Within r2SCAN+rVV10 on rescaled r2SCAN geometries, interstitial fluorine diffusion in hexagonal Ru (ruthenium) (space group P6_3/mmc) (remark: not checked against measurements; reaching this path from the most stable site may cost more) is found to have a diffusion barrier along [001] without ZPE correction of 0.54 eV and an Em along [001] (incl. r2SCAN ZPE) of 0.53 eV.

Interstitial fluorine diffusion in tetragonal CuAl2 (copper dialuminide) (space group I4/mcm) was studied in RPBE on rescaled r2SCAN geometries (remark: not checked against measurements), where its diffusion barrier along [001] without ZPE correction equals 0.31 eV and its Em along [001] (incl. r2SCAN ZPE) equals 0.27 eV.